Q: What does r2SCAN give for the hcp Ti(0001) / hcp Ru(0001) junction (the lowest in energy of 3 small samples, listed from the bottom up, matched at 13:16 surface cells, strained by up to 1.1%, each crystal's close-packed rows turned from the last one's by 14°, with about 50% of the atoms exchanged at random between the two interfacial planes) (remark: the mixing is imposed, and needn't be stable)?
A: The shortest Ti–Ru bond length at the Ti(bottom)/Ru(top) interface is 2.37 Å.

Q: What does r2SCAN give for Ti at the (11-22)[1-100] symmetric tilt grain boundary in hcp Ru (substituting for Ru, 4.23 solute atoms per nm²)?
A: The minimum Ti–Ru separation is 2.59 Å, the Bader charge of the Ti solute is 1.46 e and the solute-induced expansion normal to the boundary (relative to the clean boundary) is 0.03 Å.